Calculated properties

hexagonal Au1 In1 Zr1 (P6$_{3}$mc) by HSEsol => DOS near E$_{F}$ (about ±0.2 eV) 0.216 states/eV per atom
tetragonal In1 Pt2 Sb1 Ti2 (I-42d) by PET-MAD-S 1.6+D3(BJ) (machine-learned potential) => atomic volume 19 Å3/atom
2H-ScCuO$_{2}$, uniaxial [0001] strain of +2%, laterally clamped by r2SCAN => uniaxial tensile stress (negative in compression) 7.508 GPa
orthorhombic Mg1 S3 Se1 Zn3 (Amm2), -1% (001) biaxial strain by HSE06 => calculated band gap 3.1 eV